First-principles data

formula; case; method; remark; result
low-cristobalite SiO2(101) carrying 4.9 single (Q³) SiOH groups per 100 Å²; "reaction O-Si(OH)(OEt)2* + H2O → O-Si(OH)2(OEt)* + EtOH (co-reactant's ligand exchange; following O-H* + Si(OEt)4 → O-Si(OEt)3* + EtOH and then O-Si(OEt)3* + H2O → O-Si(OH)(OEt)2* + EtOH; the grafted Si is bonded to one O of the surface), 1.63 nm² cell"; transition-state theory on r²SCAN+rVV10; "this method missed its lab check on barriers; a higher saddle may lie on the way"; "common logarithm of the rate coefficient in s⁻¹ for reaction from the adsorbed state at T = 300 °C 2.0; common logarithm of the rate coefficient in s⁻¹ for reaction from the adsorbed state at T = 400 °C 3.4"
amorphous Si3N4 with 4.3 NH2 and 4.3 NH per nm²; reaction NH2* + H2O2 → OOH* + NH3 (surface group's replacement), 1.16 nm² cell; transition-state theory on RPBE//r²SCAN+rVV10; "not checked against measurements; its edge-sharing tetrahedra may be unusually reactive; one patch of a glass that a learned potential made"; common logarithm of the rate coefficient in s⁻¹ for reaction from the adsorbed state at T = 400 °C 2.6